Calculated properties

## quartz-type GeO₂, B(Ge)
r2SCAN with HSE06 band edges results
remark: this method missed its lab check
upper limit of the stable charge-state range: 1 e
lowest stable charge state: -1 e